a-InGaZnO (In:Ga:Zn = 1:4:1), O atom (bonded to 1 In, 1 Ga and 1 Zn; 3.41 Å from the defect) at an O vacancy holding one H (charge +1; as H on metal; the missing O was bonded to 1 In, 1 Ga and 1 Zn; nearest metals Ga at 2.1 Å, Zn at 2.1 Å, In at 2.7 Å, Ga at 2.7 Å and Zn at 3.1 Å) by r2SCAN (remark: not checked against measurements; a learned potential made the glass; without the cell's charged background, about 0.2 eV higher per unit of positive charge; with the core hole its sign may differ) => initial-state contribution to the O 1s binding energy shift from the average over O atoms in the defect-free film -0.27 eV, ΔE$_B$(O 1s, initial state) with respect to the same site in the defect-free cell 0.00 eV
reaction Ru(C2H5)Cp(CO)2* → Ru(CH3CH)Cp(CO)2* + H* on Ru(0001) precovered with 10.1 O per nm², slab cell with a surface area of 1.59 nm² by rev-vdW-DF2 (remark: the barrier may be too high, as the path starts above the reactants' lowest state) => ΔZPE‡ (forward) -0.13 eV
Si(001)-(2×1):H surface with SB steps of the rebonded type, bare only at the reaction site, reaction SiH3Cl(g) → SiH2Cl* + H* (dissociative adsorption) at the two atoms of the upper terrace's last dimer (bare Si and bare Si), in-plane supercell area 4.73 nm² by r2SCAN+rVV10 (remark: this method missed its lab check on barriers) => activation barrier relative to the adsorbed state 0.26 eV, transition-state energy relative to the separated reactants -0.04 eV, ΔE‡_rev 2.24 eV, effective energy barrier (largest climb from any state to any later state on the path) 0.26 eV
monoclinic InGaZnO$_4$ (space group P2/m, #10), N$_{O}$-Si$_{Ga}$ pair, ordered-cation model, O site with local environment Ga×2, Zn×2, mean 2.03 Å, N↑ − N↓ equivalent to 1 μB at q = +3 and 0 μB at q = +2 by DD-r2SCAN + one-dimensional multiphonon theory with HSE06 coupling (remark: the pair isn't bound at some charges; the carrier changes its orbital on the way; such values missed their lab check badly, and real capture can be far faster) => electron capture cross-section σ$_n$ at 300 K via direct multiphonon emission, defect charge q = +3 before capture 1e-15 cm²
a-InGaZnO (In:Ga:Zn = 5:1:3), O atom (bonded to 3 In; 2.66 Å from the defect) at an O vacancy with one H 3.0 Å away (charge -1; as H on metal; the missing O was bonded to 1 Ga and 2 Zn; the metals nearest to the vacant site are Ga at 1.6 Å, Zn at 1.7 Å, Zn at 2.0 Å, Zn at 3.0 Å and Zn at 3.2 Å) by HSE06 on r2SCAN geometries (remark: such values missed their lab check; a learned potential made the glass; it may ionize in a larger cell; metals trap two of the electrons, and in HSE06 such forms are almost never as stable as charge +1) => C_Q(¹⁷O) 4.97 MHz
CuCl(110), reaction Cu(dmpe)* + Cl* → Cu vacancy + CuCl(dmpe)(g) (dmpe = 1,2-bis(dimethylphosphino)ethane) at a top Cu atom (originally bonded to 3 Cl), 1.60 nm² cell by r2SCAN+rVV10 (remark: not checked against measurements; the whole slab distorted, so it may not be the real surface) => energy to desorb the etch product 2.62 eV
Al(acac)(CH$_3$)$_2$(ads) → Al(acac)(CH$_3$)(ads) + CH$_3$(ads) on Ni(111), acac: acetylacetonate by r2SCAN+rVV10//rev-vdW-DF2 (remark: the same calculation in rev-vdW-DF2 missed its lab check; DFT didn't follow the whole path) => energy of the activated complex relative to the reactant in the gas phase -1.69 eV
bare anatase TiO2(101), ordered monolayer of the phosphonic acid C7H9O3P (R-PO(OH)2 → RPO3H* + H*, R = benzyl, H* on a surface anion), 3.45 molecules per nm², 2 per cell by rev-vdW-DF2 (remark: this kind of calculation missed its lab check) => molecular layer thickness, taken as the vertical distance from the uncoated surface's top atom to the layer's top atom, H not counted 7.2 Å
α-cristobalite SiO$_2$(101) surface with 4.9 single silanol groups per nm², band of the skeletal bend at CH bonded to two C and O (mixed with the skeletal bend at Al bonded to C and three O; rock of CH3 bonded to C; one mode per cell) at the reacting site after the step O-SiMe3* + AlMe2(OiPr) → O-AlMe(OiPr)* + SiMe4 (earlier: SiMe3(NMe2) binds at O-H and loses NMe2 as HNMe2), 1.6 nm² per periodic cell by PBEsol (remark: such values missed their lab check in r2SCAN+rVV10; the product may have lower forms) => vibrational frequency in the harmonic approximation 419 cm⁻¹
amorphous Ga-Zn oxide (Ga:Zn = 2:1), Ga atom (bonded to 5 O; to 4 O without the defect; 2.91 Å from the defect) at an O vacancy (charge +2; the missing O was bonded to 2 Ga and 1 Zn; nearest metals Zn at 2.2 Å, Ga at 2.9 Å, Ga at 3.4 Å, Ga at 3.4 Å and Zn at 3.4 Å) by HSE06 on r2SCAN geometries (remark: such values missed their lab check; a learned potential made the glass; includes a lasting rearrangement of the glass) => ⁷¹Ga NMR quadrupolar coupling parameter C_Q 24.7 MHz
amorphous Ga-Zn oxide (Ga:Zn = 1:1), Ga atom (bonded to 4 O; 3.75 Å from the defect) at an O vacancy holding one H (charge -1; as H on metal; the missing O was bonded to 2 Ga and 2 Zn; nearest metals Ga at 1.1 Å, Ga at 1.7 Å, Zn at 2.3 Å, Zn at 2.4 Å and Zn at 3.5 Å) by LAK on r2SCAN geometries (remark: such values missed their lab check; a learned potential made the glass; metals trap two of the electrons) => ⁷¹Ga NMR quadrupolar coupling parameter C_Q 22.7 MHz
wurtzite ZnO (space group P63mc), Na on Zn's site next to a vacancy of O, net spin 0 μB at charge +1 and 1 μB at charge 0 by r2SCAN (remark: one charge is never the lowest (negative U); one charge would lose its carrier to a band; from an extrapolated curve; such values missed their lab check) => Franck–Condon shift d$_{FC}$ in charge state 0, from the geometry of charge state +1 0.81 eV, Huang-Rhys parameter for charge state 0, from the relaxed geometry of charge state +1 50